Within r2SCAN, In2Ag3Au3Sb2 in No. 25 ((1,1) superlattice) is found to have an average distance from Ag to its 9 nearest neighbors of 2.931 Å.